DFT results

crystal; space group; case; method; remark; result
β-Si3N4(0001) with 6.0 NH2 and 6.0 NH per nm²; -; "reaction N-H* + Cu(dmap)2 → N-Cu(dmap)* + Hdmap (first ligand exchange; dmap = 1-dimethylamino-2-propoxo), 1.50 nm² cell"; r2SCAN+rVV10; -; r(Cu-N), bond formed, in the product geometry 1.80 Å
non-crystalline In–Ga–Zn oxide with [In]:[Ga]:[Zn] = 5:1:3; -; In atom (bonded to 6 O at 2.16 to 2.23 Å), undefected host, quenched structure no. 5; r2SCAN; "such values missed their lab check, which had only other elements; a learned potential made the glass"; "¹¹⁵In C_Q 114 MHz; EFG tensor asymmetry 0.49"
amorphous gallium zinc oxide with an atomic Ga:Zn ratio of 5:1; -; "Ga atom (bonded to 4 O; 2.87 Å from the defect) at interstitial H (charge +1; as a hydroxyl; nearest metals Ga at 2.4 Å, Ga at 2.4 Å, Ga at 2.5 Å, Ga at 2.9 Å and Zn at 3.1 Å)"; LAK on r2SCAN geometries; "such values missed their lab check; a learned potential made the glass"; ⁷¹Ga QCC (C_Q) 10.0 MHz
a single Mn adatom on bare RuAl(110); -; -; rev-vdW-DF2; -; "nearest-neighbour distance to Ru at the saddle point for the most facile hop 2.34 Å; vertical distance above the clean surface's outermost atom at the saddle of the minimum-barrier hop 2.04 Å; q_Bader at the saddle point of the easiest hop 0.31 e; adatom spin moment magnitude (Hirshfeld) at the lowest-barrier hopping saddle point 4.38 μB"
zinc-blende indium phosphide; F4̄3m, #216; tin–vacancy complex (Sn_In–V_In), most stable configuration of each charge state; HSE06; -; "change in defect formation energy at -1.5% volumetric strain under hydrostatic deformation, charge state -1, Fermi level at the VBM -116 meV; change in defect formation energy at +1.5% volumetric strain under hydrostatic deformation, charge state -1, Fermi level at the VBM 89 meV; change in defect formation energy at -2% biaxial strain in the (001) plane, most favorable orientation, charge state -1, Fermi level at the VBM -276 meV; change in defect formation energy at +2% biaxial strain in the (001) plane, most favorable orientation, charge state -1, Fermi level at the VBM -75 meV; change in defect formation energy at -1% strain under uniaxial stress along [110] for charge state -1, most favorable orientation, Fermi level at the VBM -107 meV; change in defect formation energy at +1% strain under uniaxial stress along [110] for charge state -1, most favorable orientation, Fermi level at the VBM -16 meV"
non-crystalline In–Ga–Zn oxide with [In]:[Ga]:[Zn] = 3:2:1; -; "O atom (bonded to 2 In and 1 Ga; to 2 In and 2 Ga without the defect; 2.67 Å from the defect) at an O vacancy (charge +2; the missing O was bonded to 2 In, 1 Ga and 1 Zn; nearest metals Ga at 2.0 Å, In at 2.1 Å, Zn at 2.2 Å, In at 2.2 Å and In at 3.4 Å)"; HSE06 on r2SCAN geometries; "such values missed their lab check; a learned potential made the glass"; ¹⁷O QCC (C_Q) 3.67 MHz
amorphous indium gallium oxide with an atomic In:Ga ratio of 1:1; -; "O atom (bonded to 2 In and 1 Ga; 1.90 Å from the defect) at interstitial H (charge -1; as a hydroxyl; nearest metals Ga at 2.4 Å, In at 2.5 Å, In at 2.6 Å, Ga at 3.1 Å and In at 3.2 Å)"; HSE06 on r2SCAN geometries; "such values missed their lab check; a learned potential made the glass; metals trap two of the electrons, and in HSE06 such forms are almost never as stable as charge +1; includes a lasting rearrangement of the glass; the sign means little, as η is near 1"; ¹⁷O QCC (C_Q) 3.84 MHz
the reaction PtF5* → PtF4* + F* on Pt(111); -; -; RPBE//rev-vdW-DF2; this method puts whole depositions too far uphill; ΔE_rxn (species adsorbed separately) -0.43 eV
the aqueous oxidation of the Al-As bond of AlCl2(H2O)-AsH2 (a cluster model of AlAs) by H2O2; -; 3 further explicit waters, etchant at 1 mol/L, multistep oxidation; ωB97M-V/SMD//B3LYP-D4; "this method missed its lab check; B3LYP-D4 and ωB97M-V disagree, so the saddle may be misplaced; probably too high, as this functional overestimates saddles with a long O-O bond; the metal has fewer neighbors than in many solids, so may react far more easily than its film; the metal may hold too few waters; ωB97M-V's barriers on metals are below measured ones"; "in vacuo electronic energy contribution to the free energy of activation at 25 °C 68.7 kJ mol⁻¹; continuum solvation contribution to the Gibbs energy of activation at 25 °C 14.6 kJ mol⁻¹; ΔZPVE term in ΔG‡ (25 °C) -1.3 kJ mol⁻¹; thermal enthalpy contribution to ΔG‡ at 25 °C -2.9 kJ mol⁻¹; −TΔS‡ at 25 °C 7.1 kJ mol⁻¹"
gas-phase reaction of RuCl₂(CO)₂ with H₂O giving the oxidative-addition product RuH(OH)Cl₂(CO)₂; -; -; ωB97X-D3(BJ); -; Hirshfeld partial charge on Ru in the reaction product 0.45 e
Zn2SnO4 (P4122) with W on 12.5% of the Sn sites (1.5×10²¹ cm⁻³); -; periodic array of neutral dopants, at the undoped r2SCAN lattice, no spin-orbit coupling; HSE06 on r2SCAN geometries; not checked against measurements; "average energy of the spin-minority W d-derived level within the conduction band, referenced to the valence-band maximum 6.20 eV; minimum energy of the minority-spin W d band within the conduction band, measured from the valence-band edge 5.99 eV; E_top of the minority-spin W d conduction-band level − E_VBM 6.44 eV; occupancy of the minority-spin W d resonance in the conduction band 0.0 %; on-site W contribution to the minority-channel W d state in the conduction band 62 %"
4H-silicon carbide; P6₃mc, #186; aluminum–vacancy complex (Al_Si–V_Si), first defect on the hexagonal (h) and second on the cubic (k) Si site, net magnetic moment 2 μB when the charge is -1 and 3 μB when it is -2; HSE06 + one-dimensional multiphonon theory; "the same atoms are lower as another defect; the spin is unsure; may be a broken-symmetry spin state; the pair isn't bound at some charges; other routes probably dominate; depends on where the coupling is taken; such values missed their lab check badly, and real capture can be far faster"; "direct MPE hole capture cross section at 300 K (initial charge -2) 2e-24 cm²; direct MPE hole capture cross section at 150 K (initial charge -2) 2e-24 cm²; direct MPE hole capture cross section at 450 K (initial charge -2) 4.1e-24 cm²; direct multiphonon rate coefficient for hole capture at T = 300 K into the defect with initial charge q = -2 1.8e-17 cm³/s; activation energy of the hole capture cross section near 300 K for charge state -2 0.03 eV"
otherwise clean GaN(11-20); -; "reaction H2(g) + C2H5* → H* + C2H6(g) (exchange with a surface group; the molecule's H atom bonds to the surface group's C atom, and the rest of the molecule stays on the surface) at a surface Ga atom, a neighbouring N bears H, 1.14 nm² cell"; RPBE//r2SCAN+rVV10; not checked against measurements; "energy of the separated products relative to the separated reactants -0.14 eV; ΔE_rxn from the separated reactants to the separated products, at the most favourable site found -0.66 eV; reaction energy to the adsorbed product state, referenced to the separated reactants, before desorption 0.07 eV"
α-aluminum oxide; R3̄c, #167; copper-for-aluminum substitution, total magnetic moment 1 μB for q = -1 and 0 μB for q = -2; HSE06; such energies were too low in their lab check; "classical (Franck-Condon) emission energy for radiative electron capture at charge -1 1.48 eV; vertical photoionization energy for electron emission from charge state -2 4.61 eV; classical (Franck-Condon) emission energy for radiative hole capture at charge -2 3.50 eV; E_abs for hole photoemission to the valence band from q = -1 (vertical) 6.63 eV"
bilayer of MoSiGeN4 (N-Si-N-Mo-N-Ge-N from the bottom) on WSi2N4 in AbBcBbA AbBcBbA stacking; -; stacking written from the bottom layer up, anion sites capitalized, lattice mismatch fully accommodated by strain; r2SCAN+rVV10; not checked against measurements; "energy referenced to the AbBcBbA BcCaCcB stacking configuration 67.16 meV per unit cell; spacing of the atomic planes bounding the van der Waals gap 3.501 Å; potential step (top vacuum minus bottom vacuum) -579.0 mV"
polar orthorhombic hafnia; Pca2₁, #29; titanium-for-hafnium substitution, charge -2, spin 1, about C1 symmetry, nucleus: Ti with 7 O at 2.15 to 2.40 Å, part of the defect and with the most spin; DD-PBE0 on HSE06 geometries; "transition-metal guests' couplings missed their lab check; the electron may be partly the host's own; the orbital term is left out, and may be large"; dipolar hyperfine constant T for ⁴⁷Ti (A∥ = a_iso + 2T) -1.87 MHz
HZO; Pc, #7; silicon–silicon complex (Si_Hf–Si_Hf), polar orthorhombic phase, Hf and Zr in alternate (001) planes, charge +1, spin 1/2, about C1 symmetry, nucleus: Zr with 7 O at 2.05 to 2.66 Å, 2.66 Å from the atom with the most spin; PBEsol on HSE06 geometries; "a lower, rearranged state exists; the isotropic part is numerically unsure by about 3 MHz; the isotropic part lacks core polarization"; ⁹¹Zr Fermi contact term A_iso 2.17 MHz
ScAl; Pm3̄m, #221; neutral scandium monovacancy, chemical potentials bounded by the elemental phases or spontaneous vacancy formation, competing compounds not considered; r2SCAN; not checked against measurements; "formation energy under Sc-rich conditions 1.25 eV; formation energy under Al-rich conditions 0.26 eV"
the second intermediate in the aqueous cleavage of the Si-Si bond of Si(OH)F-Si on an edge of a ten-atom cage cut from silicon and capped with H, as on a (100) face (a cluster model of silicon) by OH⁻ with N(CH3)4⁺; -; "3 further explicit waters, etchant at 1 mol/L, its parts already together, associative path; at this point: with the bond broken and a new group on the center"; B3LYP-D4/C-PCM; -; length of the Si–Si bond to the leaving group 4.299 Å
diffusion of the interstitial F along the Σ3 (111)[1-10] symmetric tilt grain boundary in CsCl-type RhAl; -; -; PBEsol; not checked against measurements; segregation energy of the defect from the RhAl lattice interior (negative = trapped at the boundary) -1.92 eV
α-quartz silica; P3₂21, #154; sulfur–vacancy complex (S_O–V_Si), charge -1, spin 1/2, about C1 symmetry, nucleus: O with 2 Si at 1.60 to 1.83 Å, 2.77 Å from the atom with the most spin; HSE06; this charge is never the stable one; p contribution to the site's PAW-sphere spin magnetisation 0.007 electrons
polar orthorhombic (Pca21) HfO₂ with Er on 6.25% of the cation sites and compensating vacancies on 1.56% of the O sites; -; (111) film with εxx = εyy = 0% in the film plane, one Hf₃₀Er₂O₆₃ SQS supercell, homogeneous reversal via space group Pbcm, O atoms traversing the cation planes; HSE06 on r2SCAN+rVV10 geometries; 4f levels left out; calculated electronic band gap (at the transition state) 4.84 eV
carbon; Fd3̄m, #227; tin–vacancy complex (Sn_C–V_C), charge 0, spin 1, about D3d symmetry, nucleus: C with 4 C at 1.51 to 1.55 Å, 1.51 Å from the atom with the most spin, mean of 6 alike; HSE06; -; "A(¹³C) principal value (smallest in magnitude) -4.00 MHz; intermediate-magnitude principal value of the ¹³C hyperfine tensor -5.18 MHz; principal ¹³C hyperfine coupling constant of largest magnitude -5.40 MHz; core-polarization contribution to the ¹³C isotropic hyperfine coupling constant 0.36 MHz"
w-aluminum nitride; -; yttrium–vacancy complex (Y_Al–V_N), charge +2, spin 1/2, about Cs symmetry, nucleus: N with 4 Al at 1.85 to 1.94 Å, 1.85 Å from the atom with the most spin, mean of 2 alike; DD-PBE0 on HSE06 geometries; -; "¹⁴N isotropic hyperfine coupling constant 5.37 MHz; nitrogen-14 anisotropic hyperfine parameter (A∥ − a)/2 0.91 MHz; ¹⁴N nuclear quadrupole coupling constant 0.70 MHz; spin-up minus spin-down electron count in the atom's Voronoi cell 0.018 electrons"